compound	case	functional	remark	quadrupole coupling C_Q of ¹⁷O [MHz]
a-GaZnO (Ga:Zn = 5:1)	O atom (bonded to 3 Ga at 1.86 to 1.97 Å), defect-free, quenched sample 4	LAK on r2SCAN geometries	such values missed their lab check; a learned potential made the glass	4.88